Simulation summary

CaCrMnP₂ (space group I-4m2), under biaxial strain of +1.5% in the (100) plane
functional: SCAN+rVV10
net magnetization: 0.8 μB per atom